Calculated properties

Within r²SCAN+rVV10, C17H20O (space group Cc, monoclinic) is found to have a Bader volume averaged over C sites of 9.5 Å^3, a Bader volume averaged over H sites of 6.9 Å^3 and a Bader volume averaged over O sites of 12.9 Å^3.
Au4AgPdMg2 (space group P4/mmm, tetragonal) was studied in DFT (r2SCAN), where its Bader volume averaged over Mg sites equals 5.6 Å^3, its Bader volume averaged over Pd sites equals 18.4 Å^3, its Bader volume averaged over Ag sites equals 18.1 Å^3 and its Bader volume averaged over Au sites equals 21.8 Å^3.